[LAK on r2SCAN geometries] amorphous InGaZnO4, Zn atom (bonded to 5 O; 3.80 Å from the defect) at an O vacancy holding one H (charge -1; as H on metal; the missing O was bonded to 1 In and 3 Ga; nearest metals Ga at 2.0 Å, Ga at 2.2 Å, Ga at 2.5 Å, In at 2.5 Å and In at 2.9 Å) (remark: such values missed their lab check; a learned potential made the glass; metals trap two of the electrons, and in HSE06 such forms are almost never as stable as charge +1): quadrupole coupling C_Q of ⁶⁷Zn = 22.9 MHz